Task: estimate the RPBE on rescaled r²SCAN geometries result for vacancy-trapped nitrogen in V (Im3̄m) (equilibrated vacancies, P_N₂ = 1 bar, provided no compound phase forms) (remark: not checked against measurements; run without spin, though r2SCAN would give the crystal moments; a site further from the vacancy may bind it more).
Answer: log₁₀ solubility of N (N/host atomic ratio) at 100 °C -3.5, log₁₀ solubility of N (N/host atomic ratio) at 400 °C -3.6 and log₁₀ solubility of N (N/host atomic ratio) at 800 °C -3.6

Q: What does r²SCAN on rescaled RPBE geometries give for vacancy-trapped nitrogen in Co (P6₃/mmc) (FM, equilibrium vacancies, p(NH₃) = p(H₂) = 1 bar, compound formation neglected) (remark: not checked against measurements; this functional tends to overestimate metals' moments)?
A: The log₁₀ solubility of N (N/host atomic ratio) at 100 °C is -34.5, the log₁₀ solubility of N (N/host atomic ratio) at 400 °C is -18.2 and the log₁₀ solubility of N (N/host atomic ratio) at 800 °C is -10.4.